First-principles data

Task: estimate the transition-state theory on r2SCAN+rVV10 result for the reaction [C4H9S]* + Hf(MeCp)2Me(OMe) → Me* + [C4H9S]Hf(MeCp)2(OMe) (Hf(MeCp)2Me(OMe) = methoxo(methyl)bis(methylcyclopentadienyl)hafnium) at a full inhibitor layer of butanethiol (bound by BuSH → C4H9S* + ½ H2; 5.7 per nm²), less one molecule per cell, on clean Ru(0001) surface (surface cell area 1.57 nm², p = 10 Pa) (remark: not checked against measurements; from a constrained structure, not a true saddle; with estimated vibrations).
Answer: log10 of the prefactor of the reaction from the adsorbed state in s⁻¹ (250 °C) 10.5 and log10 of the rate constant of the reaction from the adsorbed state in s⁻¹ (250 °C) -25.0

Q: What does transition-state theory on r2SCAN+rVV10 give for the reaction MoF6 → MoF6* (between the inhibitors) at a full inhibitor layer of pyridine (bound by pyridine → C5H4N* + ½ H2; 4.7 per nm²), less one molecule per cell, on clean W(110) surface (surface cell area 1.48 nm², p = 10 Pa) (remark: not checked against measurements; from a constrained structure, not a true saddle; the adsorbed precursor is ionized, so this holds only at about one per cell; the inhibitors move aside, over an unknown barrier; the top may be a constrained point on the way into the layer; with estimated vibrations)?
A: The log10 of the prefactor of the reaction from the adsorbed state in s⁻¹ (400 °C) is 12.2 and the log10 of the rate constant of the reaction from the adsorbed state in s⁻¹ (400 °C) is 11.8.

Q: What does transition-state theory on r2SCAN+rVV10 give for the reaction [C11H19O2]* + MoCl5 → Cl* + [C11H19O2]MoCl4 at a full inhibitor layer of 2,2,6,6-tetramethyl-3,5-heptanedione (enol) (bound by Hthd + OH* → C11H19O2* + H2O; 1.4 per nm²) on amorphous SiO2 with 4.1 OH per 100 Å² of surface (surface cell area 1.45 nm², p = 10 Pa) (remark: not checked against measurements; from a constrained structure, not a true saddle; one patch of a glass that a learned potential made; the reference layer relaxed to a lower form; the slab has a lower form; with estimated vibrations)?
A: The log10 of the prefactor of the reaction from the adsorbed state in s⁻¹ (400 °C) is 11.1 and the log10 of the rate constant of the reaction from the adsorbed state in s⁻¹ (400 °C) is -17.7.

Q: What does transition-state theory on r2SCAN+rVV10 give for the reaction O-H* + HfCp2Me2 → O-Hf(C5H5)Me2* + CpH (HfCp2Me2 = bis(cyclopentadienyl)dimethylhafnium) at a full inhibitor layer of acetylacetone (enol) (bound by Hacac + OH* → C5H7O2* + H2O; 3.3 per nm²) on amorphous HfO2 with 6.7 OH per 100 Å² of surface (surface cell area 1.19 nm², p = 10 Pa) (remark: not checked against measurements; from a constrained structure, not a true saddle; one patch of a glass that a learned potential made; with estimated vibrations)?
A: The log10 of the prefactor of the reaction from the adsorbed state in s⁻¹ (250 °C) is 11.3 and the log10 of the rate constant of the reaction from the adsorbed state in s⁻¹ (250 °C) is -28.8.

Task: estimate the transition-state theory on r2SCAN+rVV10 result for the reaction O-H* + Ru(tmm)(CO)3 → O-Ru(CO)3(tmm·H)* (Ru(tmm)(CO)3 = tricarbonyl(trimethylenemethane)ruthenium) at a full inhibitor layer of butanethiol (bound by BuSH + OH* → C4H9S* + H2O; 2.7 per nm²), less one molecule per cell, on amorphous TiO2 with 4.1 OH per 100 Å² of surface (surface cell area 1.46 nm², p = 10 Pa) (remark: not checked against measurements; one patch of a glass that a learned potential made; with estimated vibrations).
Answer: log10 of the prefactor of the reaction from the adsorbed state in s⁻¹ (250 °C) 13.2 and log10 of the rate constant of the reaction from the adsorbed state in s⁻¹ (250 °C) 3.5

Task: estimate the transition-state theory on r2SCAN+rVV10 result for the reaction MeSO3H → O3SMe* + H* (by O-H scission, opening one of the surface's Si-N bonds; MeSO3H = methanesulfonic acid) on amorphous Si3N4 film surface with NH2 and NH site densities of 4.3 and 4.3 nm⁻², respectively (surface cell area 1.16 nm², p = 10 Pa) (remark: this method missed its lab check on sticking probabilities; a higher saddle may lie on the way; its edge-sharing tetrahedra may be unusually reactive; one patch of a glass that a learned potential made; the slab has a lower form; with estimated vibrations).
Answer: log10 of the prefactor of the reaction from the adsorbed state in s⁻¹ (250 °C) 12.3 and log10 of the rate constant of the reaction from the adsorbed state in s⁻¹ (250 °C) 12.7

Task: estimate the transition-state theory on r2SCAN+rVV10 result for the reaction N-H* + HfCp(NMe2)3 → N-Hf(C5H5)(NMe2)2* + HNMe2 (HfCp(NMe2)3 = (cyclopentadienyl)tris(dimethylamido)hafnium) on amorphous Si2N2O surface terminated with 1.7 NH2, 3.4 OH and 3.4 NH groups per nm² (surface cell area 1.18 nm², p = 10 Pa) (remark: this method missed its lab check on sticking probabilities; a lower path may exist; its edge-sharing tetrahedra may be unusually reactive; one patch of a glass that a learned potential made; the slab has a lower form; with estimated vibrations).
Answer: log10 of the prefactor of the reaction from the adsorbed state in s⁻¹ (250 °C) 12.6 and log10 of the rate constant of the reaction from the adsorbed state in s⁻¹ (250 °C) 7.1

Q: What does transition-state theory on r2SCAN+rVV10 give for the reaction [C5H4N]* + MoO2Cl2 → Cl* + [C5H4N]MoO2Cl* at a full inhibitor layer of pyridine (bound by pyridine → C5H4N* + ½ H2; 4.7 per nm²) on clean Cu(111) surface (surface cell area 1.48 nm², p = 10 Pa) (remark: not checked against measurements; from a constrained structure, not a true saddle; the adsorbed precursor is ionized, so this holds only at about one per cell; with estimated vibrations)?
A: The log10 of the prefactor of the reaction from the adsorbed state in s⁻¹ (400 °C) is 12.2 and the log10 of the rate constant of the reaction from the adsorbed state in s⁻¹ (400 °C) is 0.9.

Q: What does transition-state theory on r2SCAN+rVV10 give for the reaction O-[C3H9Si]* + MoO2Cl2 → O-MoOCl2(O[C3H9Si])* at a full inhibitor layer of (dimethylamino)trimethylsilane (bound by SiMe3(NMe2) + H* → SiC3H9* + C2H7N; 2.7 per nm²), less one molecule per cell, on amorphous WO3 surface bearing 4.1 OH groups per square nanometer, a model of the native oxide on W metal (surface cell area 1.46 nm², p = 10 Pa) (remark: not checked against measurements; one patch of a glass that a learned potential made; with estimated vibrations)?
A: The log10 of the prefactor of the reaction from the adsorbed state in s⁻¹ (400 °C) is 12.3 and the log10 of the rate constant of the reaction from the adsorbed state in s⁻¹ (400 °C) is 0.4.

Q: What does transition-state theory on r2SCAN+rVV10 give for the reaction MoCl5 → MoCl5* (between the inhibitors) at a full inhibitor layer of butanal (bound by butanal → C4H7O* + ½ H2; 5.9 per nm²), less one molecule per cell, on bare Mo(110) (1.54 nm² cell, gas at 10 Pa) (remark: not checked against measurements; each molecule is taken to wait as the bound ion; from a constrained structure, not a true saddle; the adsorbed precursor is ionized, so this holds only at about one per cell; the inhibitors move aside, over an unknown barrier; the top may be a constrained point on the way into the layer; with estimated vibrations)?
A: The log10 of the prefactor of the reaction from the adsorbed state in s⁻¹ (400 °C) is 12.2 and the log10 of the rate constant of the reaction from the adsorbed state in s⁻¹ (400 °C) is 8.4.

Task: estimate the transition-state theory on r2SCAN+rVV10 result for the reaction O-H* + MoO2Cl2 → O-MoO2Cl* + HCl at a full inhibitor layer of methanethiol (bound by MeSH + OH* → CH3S* + H2O; 4.5 per nm²) on amorphous Al2O3 with 7.2 OH per 100 Å² of surface (surface cell area 1.11 nm², p = 10 Pa) (remark: not checked against measurements; one patch of a glass that a learned potential made; the slab has a lower form; with estimated vibrations).
Answer: log10 of the prefactor of the reaction from the adsorbed state in s⁻¹ (400 °C) 13.2 and log10 of the rate constant of the reaction from the adsorbed state in s⁻¹ (400 °C) 2.7

Task: estimate the transition-state theory on r2SCAN+rVV10 result for the reaction APTES → C9H22NO3Si* + H* (by C-H scission, with the H going to the surface's N; APTES = (3-aminopropyl)triethoxysilane) on bare TiN(100) surface (surface cell area 1.16 nm², p = 10 Pa) (remark: this method missed its lab check on sticking probabilities; crowded by its periodic images; with estimated vibrations).
Answer: log10 of the prefactor of the reaction from the adsorbed state in s⁻¹ (250 °C) 14.6 and log10 of the rate constant of the reaction from the adsorbed state in s⁻¹ (250 °C) 2.7